First-principles data

formula	symmetry	functional	result
Cs2K3TlF6	C2/m	HSE06	computed least direct gap 5.39 eV; computed band gap with spin-orbit coupling 5.10 eV; computed least direct gap with spin-orbit coupling 5.10 eV
MnNiTeO$_{6}$	P4$_{2}$nm	r2SCAN+U	bulk modulus 207 GPa
Ga$_{3}$Na$_{4}$Ge$_{3}$O$_{12}$Br	P$\bar{4}$3n	r²SCAN	elastic constant (C11) 75.2 GPa; elastic constant (C12) 47.2 GPa; elastic constant (C44) 26.4 GPa
CdSnSbAs	Cc	HSE06	computed band gap 0.18 eV